Calculated properties

Compound	Space group	Case	Theory	Result
Ni4SiGe3	Pm, #6	under uniaxial strain of +1.5% in the [100] direction, other dimensions fixed	PBE	density of states within about 0.2 eV of the Fermi level 0.295 states/eV per atom; energy relative to the unstrained cell 2.080 meV/atom; uniaxial stress, positive in tension 3.329 GPa
LiC	Immm, #71	(100) in-plane biaxial strain of -2.25%, no out-of-plane cell relaxation	PBEsol	electron effective mass 0.55 m_e
VWSSe3	P3m1, #156	-	rev-vdW-DF2	volume 19.6 Å³/atom
CdHgBe2S4	P3m1, #156	-	PBEsol	calculated band gap 0.88 eV